* CH3 adsorbed on Ru(0001), with a full layer of H in fcc hollows, coverage 0.99 per nm², intact: r2SCAN+rVV10 (remark: at best metastable, as a reacted form is lower in r2SCAN+rVV10) net Bader charge on the adsorbate -0.12 e, work function change on adsorption -0.14 eV, magnitude of the adsorbate's Hirshfeld spin moment 0.00 μB